First-principles data

## amorphous InGaZnO4 (cooled at 3 K/ps), In atom (neighbours O at 2.06, 2.15, 2.17, 2.18, 2.42 and 2.50 Å; nearest metal In at 3.11 Å; 3.95 Å from the defect) at an O vacancy (charge +1; the missing O was bonded to 2 In, 1 Ga and 1 Zn; nearest metals Ga at 1.5 Å, Zn at 2.0 Å, In at 2.1 Å, In at 2.6 Å and Zn at 3.3 Å)
LAK on r2SCAN geometries results
remark: a learned potential made the glass; this form is never the stable one in HSE06
l = 0 component of the spin population in the atom's PAW augmentation sphere: 0.003 electrons
p-orbital spin population in the atom's PAW sphere: 0.002 electrons
n_d↑ − n_d↓ in the atom's PAW sphere: 0.002 electrons

## amorphous In-Ga-Zn oxide (In:Ga:Zn = 2:3:1), In atom (neighbours O at 2.09, 2.11, 2.13 and 2.36 Å; nearest metal Ga at 3.09 Å; 1.88 Å from the defect) at an O vacancy (charge +1; the missing O was bonded to 1 In and 2 Ga; nearest metals Ga at 1.8 Å, In at 1.9 Å, Ga at 2.8 Å, Ga at 3.2 Å and Ga at 3.6 Å)
HSE06 on r2SCAN geometries results
remark: a learned potential made the glass; this form is never the stable one in HSE06
l = 0 component of the spin population in the atom's PAW augmentation sphere: 0.075 electrons
p-orbital spin population in the atom's PAW sphere: 0.060 electrons
n_d↑ − n_d↓ in the atom's PAW sphere: 0.008 electrons

## amorphous mixed oxide of indium, gallium and zinc in the atomic proportions 1:3:6, O atom (neighbours Ga at 1.86 Å (which has 4 O), Zn at 1.95 Å (4 O), Zn at 2.06 Å (4 O), Zn at 2.25 Å (5 O); 2.39 Å from the defect) at interstitial H (charge 0; as H on metal; nearest metals Zn at 1.8 Å, Ga at 2.8 Å, Zn at 2.9 Å, Zn at 3.0 Å and Zn at 3.2 Å)
LAK on r2SCAN geometries results
remark: a learned potential made the glass; the structure isn't a minimum in HSE06; this form is never the stable one in HSE06
l = 0 component of the spin population in the atom's PAW augmentation sphere: 0.003 electrons
p-orbital spin population in the atom's PAW sphere: 0.058 electrons

## a-Ga₂O₃, H atom (no metal; nearest O at 2.38 and 2.60 Å) with the most spin in its sphere at interstitial H (charge 0; as unbonded H; nearest metals Ga at 2.6 Å, Ga at 2.9 Å, Ga at 2.9 Å, Ga at 2.9 Å and Ga at 3.0 Å)
LAK on r2SCAN geometries results
remark: a learned potential made the glass; the structure isn't a minimum in HSE06; this form is never the stable one in HSE06
l = 0 component of the spin population in the atom's PAW augmentation sphere: 0.363 electrons

## amorphous Ga-Zn oxide (Ga:Zn = 5:1), Zn atom (neighbours O at 1.92, 1.97, 2.03, 2.10 and 2.37 Å; nearest metal Zn at 3.00 Å; 4.25 Å from the defect) at an O vacancy holding two H (charge +1; as unbonded H and H on metal; the missing O was bonded to 3 Ga; nearest metals Ga at 1.7 Å, Ga at 2.1 Å, Ga at 2.5 Å, Ga at 3.0 Å and Ga at 3.4 Å)
LAK on r2SCAN geometries results
remark: a learned potential made the glass; this form is never the stable one in HSE06
l = 0 component of the spin population in the atom's PAW augmentation sphere: 0.001 electrons
p-orbital spin population in the atom's PAW sphere: 0.001 electrons
n_d↑ − n_d↓ in the atom's PAW sphere: 0.002 electrons

## amorphous mixed oxide of indium, gallium and zinc in the atomic proportions 1:3:2, Ga atom (neighbours O at 1.84, 1.84 and 1.87 Å; nearest metal Zn at 2.79 Å; 1.93 Å from the defect) with the most spin in its sphere at an O vacancy holding one H (charge 0; as H on metal; the missing O was bonded to 2 Ga and 1 Zn; nearest metals Zn at 1.4 Å, Ga at 1.9 Å, Ga at 2.3 Å, Zn at 3.1 Å and Zn at 3.7 Å)
r2SCAN meta-GGA results
remark: a learned potential made the glass; this form is never the stable one in HSE06
l = 0 component of the spin population in the atom's PAW augmentation sphere: 0.072 electrons
p-orbital spin population in the atom's PAW sphere: 0.107 electrons
n_d↑ − n_d↓ in the atom's PAW sphere: 0.008 electrons

## amorphous In-Ga-Zn oxide (In:Ga:Zn = 1:4:1), Ga atom (neighbours O at 1.82, 1.83 and 1.93 Å; nearest metal Ga at 2.89 Å; 1.74 Å from the defect) with the most spin in its sphere at an O vacancy (charge +1; the missing O was bonded to 3 Ga; nearest metals Ga at 1.7 Å, Ga at 1.9 Å, Ga at 2.6 Å, Zn at 3.4 Å and Ga at 3.4 Å)
LAK on r2SCAN geometries results
remark: a learned potential made the glass; this form is never the stable one in HSE06
l = 0 component of the spin population in the atom's PAW augmentation sphere: 0.072 electrons
p-orbital spin population in the atom's PAW sphere: 0.094 electrons
n_d↑ − n_d↓ in the atom's PAW sphere: 0.010 electrons

## amorphous InZnO_x (In/Zn = 1/5), Zn atom (neighbours O at 1.91, 1.96, 2.01 and 2.02 Å; nearest metal In at 2.86 Å; 4.79 Å from the defect) at an O vacancy (charge +1; the missing O was bonded to 4 Zn; nearest metals Zn at 1.8 Å, Zn at 2.1 Å, Zn at 2.3 Å, Zn at 2.6 Å and Zn at 3.6 Å)
HSE06 on r2SCAN geometries results
remark: a learned potential made the glass; it may ionize in a larger cell; this form is never the stable one in HSE06
l = 0 component of the spin population in the atom's PAW augmentation sphere: 0.004 electrons
p-orbital spin population in the atom's PAW sphere: 0.003 electrons
n_d↑ − n_d↓ in the atom's PAW sphere: 0.001 electrons